First-principles data

## Ga8Te4Se3S (space group P1), bismuth replacing selenium (Bi_Se) (site 2 of 3), on 1 of 6 sublattice sites
rVV10 results
lattice constant a: 4.033 Å
lattice constant b: 6.971 Å
lattice constant c: 16.84 Å
mean distance from the doped site to its 3 nearest neighbours: 2.721 Å
change in volume per atom: 1.659 %

## Pt-Cu-Ga compound Pt2CuGa3 (space group R-3c)
r2SCAN meta-GGA results
lattice constant a: 6.618 Å
lattice constant c: 15.71 Å

## Ge5Te6 (space group C2/m)
r2SCAN+rVV10 results
lattice constant a: 7.017 Å
lattice constant b: 4.059 Å
lattice constant c: 21.08 Å

## iron iridium cobalt germanide (Fe4IrCoGe2) (space group P-4m2), arsenic replacing germanium (As_Ge), on 1 of 8 sublattice sites
r2SCAN meta-GGA results
lattice constant a: 4.074 Å
lattice constant c: 5.893 Å
mean distance from the doped site to its 14 nearest neighbours: 2.682 Å
change in volume per atom: 0.042 %

## Y-Pd-In compound Y2Pd2In (space group P4/mbm)
r2SCAN meta-GGA results
lattice constant a: 7.743 Å
lattice constant c: 3.665 Å

## Ga3Al2P3Sb2 (space group Cm), arsenic replacing phosphorus (As_P) (site 2 of 2), on 1 of 9 sublattice sites
r2SCAN meta-GGA results
lattice constant a: 7.011 Å
lattice constant b: 20.38 Å
lattice constant c: 4.061 Å
mean distance from the doped site to its 4 nearest neighbours: 2.475 Å
change in volume per atom: 0.736 %

## stannite Cu2CdGeSe4 (space group I-42m), ruthenium replacing copper (Ru_Cu), Ru doping level: 10%
r2SCAN meta-GGA results
lattice constant a: 5.782 Å
lattice constant c: 11.15 Å
mean distance from the doped site to its 4 nearest neighbours: 2.479 Å
change in volume per atom: 0.878 %

## lanthanum silver oxide (La3AgO6) (space group P2/m)
r2SCAN meta-GGA results
lattice constant a: 3.973 Å
lattice constant b: 5.751 Å
lattice constant c: 6.974 Å
density: 6.670 g/cm³
mean distance to the nearest neighbour: 2.182 Å
mean distance from Ag to its 4 nearest neighbours: 2.005 Å

## calcium gallium oxide (CaGa4O7) (space group C2/c), selenium replacing oxygen (Se_O) (site 1 of 4), on 1 of 14 sublattice sites
r2SCAN meta-GGA results
lattice constant a: 13.77 Å
lattice constant b: 9.344 Å
lattice constant c: 5.635 Å
mean distance from the doped site to its 2 nearest neighbours: 2.322 Å
change in volume per atom: 7.403 %

## Ca2ZnSi2O7 (space group P-421m), Al substituting for Zn, 1 in 4
r2SCAN meta-GGA results
lattice constant a: 7.807 Å
lattice constant c: 5.004 Å
mean distance from the doped site to its 4 nearest neighbours: 1.759 Å
change in volume per atom: -0.313 %

## Ni3O8 (space group R-3)
r2SCAN meta-GGA results
remark: not the ground state
lattice constant a: 6.612 Å
lattice constant c: 7.949 Å

## scandium selenide (Sc2Se3) (space group C2/m), iodine replacing selenium (I_Se) (site 1 of 2), on 1 of 18 sublattice sites
r2SCAN meta-GGA results
lattice constant a: 6.726 Å
lattice constant b: 11.55 Å
lattice constant c: 6.742 Å
mean distance from the doped site to its 4 nearest neighbours: 2.980 Å
change in volume per atom: 1.161 %

## Y-Zn-Ga compound Y4ZnGa3 (space group Pmm2), lithium replacing gallium (Li_Ga) (site 3 of 3), on 1 of 12 sublattice sites
r2SCAN meta-GGA results
lattice constant a: 4.160 Å
lattice constant b: 4.206 Å
lattice constant c: 10.98 Å
mean distance from the doped site to its 2 nearest neighbours: 2.610 Å
change in volume per atom: 0.411 %

## copper chromium tantalum sulfide (Cu2Cr3TaS8) (space group R-3m), cadmium replacing chromium (Cd_Cr), on 1 of 6 sublattice sites
r2SCAN meta-GGA results
remark: not the ground state
lattice constant a: 7.133 Å
lattice constant c: 17.16 Å
mean distance from the doped site to its 6 nearest neighbours: 2.625 Å
change in volume per atom: 2.668 %

## VIrCoAl (space group F-43m)
DFT (PBEsol) results
lattice constant a: 5.879 Å
density: 10.76 g/cm³
mean distance to the nearest neighbour: 2.546 Å
shortest distance between two atoms: 2.546 Å

## rhodium indium selenide (Rh4InSe8) (space group I-4m2), sulfur replacing selenium (S_Se) (4-fold site), on 1 of 16 sublattice sites
r2SCAN meta-GGA results
lattice constant a: 7.460 Å
lattice constant c: 10.57 Å
mean distance from the doped site to its 4 nearest neighbours: 2.470 Å
change in volume per atom: -1.289 %

## GeTe2 (space group I-42d)
DFT (PBEsol) results
lattice constant a: 5.842 Å
lattice constant c: 11.20 Å

## rubidium thallium sulfide (RbTlS) (space group P3m1)
HSE06 hybrid DFT results
lattice constant a: 4.365 Å
lattice constant c: 6.440 Å

## KAgCO3 (space group Ibca), silicon replacing carbon (Si_C), on 1 of 4 sublattice sites
r2SCAN meta-GGA results
lattice constant a: 5.721 Å
lattice constant b: 5.897 Å
lattice constant c: 21.05 Å
mean distance from the doped site to its 3 nearest neighbours: 1.569 Å
change in volume per atom: 2.814 %

## Mn (space group P63/mmc)
r2SCAN meta-GGA results
lattice constant a: 2.460 Å
lattice constant c: 11.94 Å
density: 8.748 g/cm³
mean distance to the nearest neighbour: 2.441 Å
shortest distance between two atoms: 2.438 Å
lab value: Mn (body-centred cubic): density 7.43 g/cm³

## Co2NiAg (space group I4/mmm)
r2SCAN meta-GGA results
lattice constant a: 3.575 Å
lattice constant c: 7.782 Å

## potassium niobium oxide (KNbO3) (space group Pm), lanthanum replacing potassium (La_K), on 1 of 6 sublattice sites
DFT (PBEsol) results
lattice constant a: 3.998 Å
lattice constant b: 3.987 Å
lattice constant c: 3.995 Å
mean distance from the doped site to its 12 nearest neighbours: 2.738 Å
change in volume per atom: -0.633 %

## Sc-Au-Al compound Sc2AuAl3 (space group R-3m), silver replacing gold (Ag_Au), on 1 of 8 sublattice sites
r2SCAN meta-GGA results
lattice constant a: 5.373 Å
lattice constant c: 12.89 Å
mean distance from the doped site to its 6 nearest neighbours: 2.656 Å
change in volume per atom: 0.172 %

## GeSi3 (space group P31m)
r2SCAN meta-GGA results
lattice constant a: 6.698 Å
lattice constant c: 6.396 Å